Computed values

[HSE06 on r2SCAN geometries] low-density a-InGaZnO4 (ρ = 5.53 g/cm³), Ga atom (bonded to 4 O; 3.66 Å from the defect) (the lower in coupling of 2 such) at an O vacancy holding one H (charge +1; as H on metal; the missing O was bonded to 3 Ga and 1 Zn; nearest metals Ga at 2.1 Å, Zn at 2.2 Å, Ga at 2.4 Å, Ga at 2.5 Å and Ga at 3.1 Å) (remark: such values missed their lab check; a learned potential made the glass; the structure isn't a minimum in HSE06): quadrupole interaction constant C_Q of the ⁷¹Ga nucleus = -28.7 MHz
[CCSD(T)//ωB97X-D3(BJ)] the gas-phase ion-pair formation e⁻ + PbCl2 → PbCl⁺ + Cl⁻ + e⁻ (remark: not checked against measurements): reaction threshold energy from thermochemistry at 0 K = 7.25 eV
[rev-vdW-DF2] OH-covered monoclinic HfO2(-111) (2.3 terminal OH nm⁻², 2.3 bridging OH nm⁻²), band of the antisymmetric C-H stretch of CH3 bonded to C (2 modes per cell) at the reacting site after the step OH* + EtSH → SEt* + H2O, 1.3 nm² supercell (remark: not checked against measurements; the product may have lower forms): IR intensity per cell with the field normal to the surface = 26 km/mol
[r2SCAN+rVV10] isolated Ti atom on suspended single-layer h-BN containing a V_B, strained 4% biaxially in tension (remark: this method missed its lab check): binding energy at the most stable site, relative to the free atom (positive = bound) = 11.81 eV, energy of the transition state for crossing the sheet, with the free atom as zero = -11.22 eV, energy of the Ti atom at its global minimum site, bulk Ti as reference = -6.93 eV, transition-state energy for passing through the sheet, relative to bulk Ti = -6.35 eV, energy at the most stable site relative to an adatom on the pristine sheet = -10.76 eV, relative energy of the pass-through transition state (zero: adatom on pristine sheet) = -10.17 eV
[HSE06 at r2SCAN's lattice] diamond cubic Si (Fd-3m), Sb on Si's site next to interstitial H, charge 0, C3v symmetry, local vibrational mode: the 2nd highest of 2, a bend or wag of H across its bond to Si, 2-fold degenerate: harmonic frequency calculated in the 64-atom host supercell with one k-point = 840 cm⁻¹
[r²SCAN] Lu-doped wurtzite GaN with Lu on 16.7% of cation sites, (0001)-oriented film at +3% biaxial strain, single Ga40Lu8N48 special quasirandom structure (remark: not checked against measurements): longitudinal wave velocity along the c axis at constant electric displacement = 6.41 km s⁻¹
[r²SCAN] symmetric [1-10] tilt grain boundary on the (112) plane of C11b MoSi2 containing Ru in place of Si, GB solute coverage = 1.22 atoms nm⁻² (remark: not checked against measurements): lowest segregation energy relative to the same kind of site in bulk MoSi2 (negative if bound) = -2.69 eV
[LAK on r2SCAN geometries] amorphous In-Ga-Zn-O (In:Ga:Zn = 4:1:1), O atom (bonded to 3 In and 1 Zn; 2.60 Å from the defect) at interstitial H (charge -1; as H on metal; nearest metals In at 1.8 Å, In at 2.1 Å, Zn at 2.2 Å, Zn at 2.8 Å and Ga at 3.0 Å) (remark: such values missed their lab check; a learned potential made the glass; the structure isn't a minimum in HSE06; usually not the lowest form at this charge): ¹⁷O QCC (C_Q) = -3.43 MHz
[r²SCAN] near-interface V_O in a SiO2/Si3N4 stack, a-Si3N4 side, 0.2 Å from interface 1, site with 2 Si nearest neighbors (remark: one site in one model; the carrier is trapped on other atoms nearby; the defect moves or rebonds away from this site; the same calculation in HSE06 missed its lab check): U_eff = E(q+1) + E(q−1) − 2E(q) at q = 0 = 4.01 eV
[r2SCAN+rVV10] α-cristobalite SiO2(101) with 4.9 single silanols per nm², etch step (*O)SiF3 + CHF3(g) → *OCHF2 + SiF4(g) (CHF3 breaking the last Si-O back bond; once the site has reacted with 2 HF), 1.63 nm² cell: vacuum-referenced highest occupied eigenvalue of the slab prior to the step = -8.26 eV, pre-reaction lowest unoccupied energy level of the slab with respect to vacuum = -1.62 eV, dipole change Δμ per cell along the outward surface normal (TS minus starting surface) = 0.07 e Å
[LAK on r2SCAN geometries] amorphous In-Ga-Zn oxide (In:Ga:Zn = 3:1:2), O atom (bonded to 1 In, 1 Ga and 1 Zn; 2.50 Å from the defect) at interstitial H (charge +1; as a hydroxyl; nearest metals Zn at 2.2 Å, Ga at 2.5 Å, In at 2.6 Å, In at 2.9 Å and In at 2.9 Å) (remark: such values missed their lab check; a learned potential made the glass): ¹⁷O QCC (C_Q) = 4.79 MHz
[PBE0-D3(BJ)/SMD//B3LYP-D4] the aqueous cleavage of the Si-O bond of Si(OH)3-OGa(OH)2(H2O) (a cluster model of a silicate of Ga) by H3PO4, 3 further explicit waters, etchant at 1 mol/L, an alternative to the lowest path found, associative path (remark: this method missed its lab check; the metal has fewer neighbors than in many solids, so may react far more easily than its film; the metal may hold too few waters; forms with a further bridge, which can be much lower, were left out): Gibbs free energy barrier at 25 °C (largest rise from the reactants or any preceding minimum) = 58.9 kJ mol⁻¹
[B3LYP-D4/C-PCM] first transition state in the aqueous cleavage of the Si-C bond of Si(OH)3-CH3 (a cluster model of a low-k organosilicate) by acid hydrolysis with H3O⁺, 3 further explicit waters, etchant at 1 mol/L, dissociative path; at this point: Si-C breaks and H transfer: Si–C(leaving group) distance = 1.994 Å, imaginary frequency (absolute value) = 615 cm⁻¹
[rev-vdW-DF2//r2SCAN+rVV10] amorphous Si3N4 with 4.3 NH2 and 4.3 NH per nm², etch step (*N)3Si(NH2) + H2O(g) → (*N)2Si(NH2)(OH) + *NH (H2O breaking the Si-N back bond), at the Si that starts bonded to N at 1.73, N at 1.73, N at 1.79 and N at 1.79 Å, whose 1.79 Å bond breaks, 1.16 nm² cell (remark: not checked against measurements; one patch of a glass that a learned potential made; one site of one small amorphous model; the surface is metastable, as it has a lower form): ΔE_ads prior to reaction (< 0 when bound) = -0.67 eV, reaction energy from separated reactants to product at the most favorable site found = -1.47 eV
[RPBE] RhSi (Pnma), Al on Rh's site (remark: not checked against measurements): ΔEf relative to the most stable Al site (Rh-rich limit set by E_f = 0 for a native defect) = 4.51 eV, ΔEf relative to the most stable Al site (Si-rich limit set by E_f = 0 for a native defect) = 0.00 eV, formation energy relative to the most stable Al site, at the midpoint of the chemical potential range = 1.67 eV
[r2SCAN+rVV10] bare α-Al2O3(0001), reaction Al(CH3COO)* + CH3COOH(g) → Al(CH3COO)2* + H* (on O) at a top Al atom (originally bonded to 3 O), 1.37 nm² cell (remark: not checked against measurements): reaction energy of the ligand's uptake = -3.70 eV